DFT results

| crystal | symmetry | functional | result |
|---|---|---|---|
| Ga2Pt9Hf | P4/mmm, No. 123 | r2SCAN meta-GGA | mean Bader charge (Hf) 2.00 e; mean Bader charge (Pt) -0.44 e; mean Bader charge (Ga) 0.97 e |
| Pt4Mg4Y3 | Immm, No. 71 | r2SCAN meta-GGA | mean Bader charge (Y) 1.74 e; mean Bader charge (Mg) 1.49 e; mean Bader charge (Pt) -2.79 e |